Computed values

## bare Rh(111), surface Rh atom (bonded to 9 Rh, and to Ta of the adsorbate; 0.1 Å above the adsorbate-free surface's top heavy atom) beside intact adsorbed Ta(NMe2)5, coverage 1.01 per nm²
r²SCAN+rVV10 results
remark: at best metastable, as a reacted form is lower
shortest Rh-Rh bond distance: 2.66 angstrom
longest Rh–Rh bond length: 2.76 angstrom
d(Rh–Ta_ads): 2.69 angstrom